Computed values

4H-SiC (space group No. 186), substitutional calcium impurity at the silicon site, 4H polytype, quasi-cubic Si site, q = +1, spin moment 3 μ_B, without phonon-carrier scattering, isotropic average / HSE06 (partly with r2SCAN force constants) + T-matrix and Boltzmann transport (remark: the same calculation in r2SCAN missed its lab check on dopants that give free carriers; the defect's scattering is probably a little low; leaves out scattering by the defect's spin or reorientation; rough, as it's largely extrapolated to long waves; from a small supercell, whose images affect the defect strongly) / κ_L at 300 K with 1 × 10²¹ defects/cm³ 53.0 W/m·K